Computed values

Crystal; System; Functional; Remark; Quadrupole coupling C_Q of ⁶⁷Zn [MHz]
amorphous InGaZnO4 (cooled at 270 K/ps); "Zn atom (bonded to 4 O; 3.71 Å from the defect) at an O vacancy (charge 0; the missing O was bonded to 1 In and 2 Ga; nearest metals Ga at 1.7 Å, In at 2.0 Å, Ga at 2.1 Å, Ga at 3.0 Å and Zn at 3.3 Å)"; LAK on r²SCAN geometries; "such values missed their lab check; a learned potential made the glass"; -18.2